Compound; Symmetry; Theory; Calculated density [g/cc]; Energy above the convex hull of competing phases [meV per atom]; Atomisation energy per atom [eV/atom]; Density of states at the Fermi energy [per eV per atom]
Mo2FeAl8; C2/m; DFT (r2SCAN); 4.78; 48; 4.34; 0.10